First-principles data

Pb₃Ge₅ (space group Pmm2) by SCAN (remark: doubtful: it includes the strain energy of another functional's geometry) -> formation enthalpy 0.15 eV/atom
MgZn5S4Te2 (space group Cm) by PET-MAD-S 1.6 (machine-learned potential) -> formation enthalpy -0.93 eV/atom
GeSi₁₁ (space group Pmm2) by r²SCAN -> formation enthalpy 0.01 eV/atom
Pb₃Hg₅S₆Se₂ (space group P3m1) by GGA-PBEsol -> formation enthalpy -0.23 eV/atom
Sc₃Cu₂Zn₃ (space group P6̄2m) by r2SCAN+SOC -> formation enthalpy -0.30 eV/atom
Ag₂InScSe₃S (space group P1) by PET-MAD-S 1.6 (machine-learned potential) -> formation enthalpy -0.86 eV/atom
ZrTi₃B₂S₂ (space group P3m1) by SevenNet-0 (machine-learned potential) -> formation enthalpy -1.21 eV/atom
In₃AlP₃Sb (space group R3m) by HSE -> formation enthalpy -0.29 eV/atom
LaTiSi (space group P4/nmm) by PET-OMAD-S (machine-learned potential) -> formation enthalpy -0.57 eV/atom
Cd₄SSe₂Te (space group R3m) by SOGGA11 -> formation enthalpy -0.51 eV/atom
Zr₃Rh (space group Pm3̄n) by AM05 -> formation enthalpy -0.33 eV/atom
Cs2MgPbTe4 (space group I-42m) by r²SCAN -> formation enthalpy -0.88 eV/atom
LaCuP2 (space group I-4m2) by r2SCAN-L -> formation enthalpy -0.95 eV/atom
Y5Mg (space group P-6m2) by PET-OMAD-S (machine-learned potential) -> formation enthalpy 0.02 eV/atom
InAl₃N₃As (space group P3m1) by PET-OMat-S (machine-learned potential) -> formation enthalpy -0.57 eV/atom
ZrCoCuZn (space group F4̄3m) by GGA-PBEsol -> formation enthalpy -0.18 eV/atom
WSnSSe₃ (space group Pmn2₁) by rVV10 -> formation enthalpy -0.23 eV/atom
Pt2Ga2Al (space group P-3m1) by GGA-PBEsol -> formation enthalpy -0.74 eV/atom
HfNbGaC (space group P3̄m1) by r²SCAN -> formation enthalpy -0.75 eV/atom
Ba₂Rh₂Zn (space group R3̄m) by HSE -> formation enthalpy -0.40 eV/atom
PdAuIn (space group Imma) by PET-OMat-S (machine-learned potential) -> formation enthalpy -0.32 eV/atom
WO₃ (tungsten(VI) oxide) (space group Pbcm) by r²SCAN -> formation enthalpy -2.31 eV/atom [experimental value: WO3 (P21/c): formation enthalpy = -201.45 kcal/mol (298 K, yellow form)]
NbMo₂Al₉ (space group Fmmm) by PET-OMat-S (machine-learned potential) -> formation enthalpy -0.33 eV/atom
HfTiNS (space group P3̄m1) by HSE (remark: doubtful: it includes the strain energy of another functional's geometry) -> formation enthalpy -1.62 eV/atom
WTlOBr4 (space group C2/m) by rVV10 -> formation enthalpy -1.19 eV/atom
Al5N3P2 (space group R-3m) by optPBE-vdW -> formation enthalpy -0.67 eV/atom
Sn2PbSi (space group C2/m) by GGA-PBEsol -> formation enthalpy 0.24 eV/atom
Ba₂TiTaO₆ (space group Fm3̄m) by GGA-PBEsol -> formation enthalpy -3.16 eV/atom
D022 TaNi₃ by GGA-PBEsol -> formation enthalpy -0.39 eV/atom
MgTiNi2 (space group Fm-3m) by LDA -> formation enthalpy -0.31 eV/atom
B₅P₂AsSb₂ (space group R3m) by GGA-PBEsol -> formation enthalpy 0.09 eV/atom
Ge2SeTe (space group Pmm2) by GGA-PBEsol -> formation enthalpy -0.14 eV/atom